Computed values

[r²SCAN] silicon, substitutional gold atom complexed with the vanadium interstitial, N↑ − N↓ equivalent to 1 μB at q = +1 and 2 μB at q = 0 (remark: may be a broken-symmetry spin state; such energies were too low in their lab check): vertical emission energy if radiative (electron capture at charge +1) = 0.62 eV, vertical photoionization energy (electron release from charge 0) = 0.68 eV, vertical emission energy if radiative (hole capture at charge 0) = 0.10 eV, vertical photoionization energy (hole release from charge +1) = 0.15 eV